First-principles data

orthorhombic V$_{12}$Pt$_{3}$As (vanadium platinum arsenide) [#47] / DFT (r2SCAN) / V 3d projected DOS at the Fermi level (states/eV per V atom) 1.38 / Pt 5d projected DOS at the Fermi level (states/eV per Pt atom) 0.48 / As 4s projected DOS at the Fermi level (states/eV per As atom) 0.016 / As 4p projected DOS at the Fermi level (states/eV per As atom) 0.11
ScZnGa2 [P4/mmm] / DFT (r2SCAN) / ε″ (interband, 0.5 eV) 19 / ε″ (interband, 0.75 eV) 19 / ε″ (interband, 1 eV) 19 / ε″ (interband, 1.25 eV) 20 / ε″ (interband, 1.5 eV) 27 / ε″ (interband, 2 eV) 39
tetragonal AlCuOSe [#129] / DFT (r2SCAN) / mean interband ε″ (800–2500 nm) 4.6
monoclinic Pd$_{2}$SnGe (palladium tin germanide) [#14] / DFT (r2SCAN) / per-atom electron population of the occupied Pd(4d) states 9.3 / normalized first moment of the occupied Pd 4d projected density of states about E$_{F}$ -3.86 eV / per-atom electron population of the occupied Sn(5s) states 1.5 / normalized first moment of the occupied Sn 5s projected density of states about E$_{F}$ -7.67 eV / per-atom electron population of the occupied Sn(5p) states 2.5 / normalized first moment of the occupied Sn 5p projected density of states about E$_{F}$ -3.70 eV
LaCeRu2Sn2 [Cm] / DFT (r2SCAN) / La 5d projected DOS at the Fermi level (states/eV per La atom) 0.20 / La 4f projected DOS at the Fermi level (states/eV per La atom) 0.050 / Ce 5d projected DOS at the Fermi level (states/eV per Ce atom) 0.29 / Ce 4f projected DOS at the Fermi level (states/eV per Ce atom) 0.65 / Ru 4d projected DOS at the Fermi level (states/eV per Ru atom) 0.41 / Sn 5s projected DOS at the Fermi level (states/eV per Sn atom) 0.035
orthorhombic Ba$_{4}$AgTe$_{3}$ (barium silver telluride) [#47] / r2SCAN+rVV10 / average Bader volume of Ag 49.0 Å^3 / average Bader volume of Ba 30.7 Å^3 / average Bader volume of Te 55.8 Å^3
hexagonal Sc-Ni-Pd-Al compound Sc$_{3}$NiPd$_{2}$Al$_{3}$ [#189] / DFT (r2SCAN) / average Bader charge of Sc 1.58 e / average Bader charge of Ni -3.04 e / average Bader charge of Pd -2.27 e / average Bader charge of Al 0.95 e
ZrSnSeS3 [Pmn21] / r2SCAN+rVV10 / elastic modulus c$_{44}$ 7.3 GPa / elastic modulus c$_{55}$ 8.9 GPa / elastic modulus c$_{66}$ 36.5 GPa